| compound | theory | remark | bond dissociation energy at 0 K [eV] |
|---|---|---|---|
| gas-phase dissociation BCl3(NHMe2) → BCl3 + HNMe2 | r²SCAN-D4//ωB97X-D3(BJ) | not checked against measurements | 1.30 |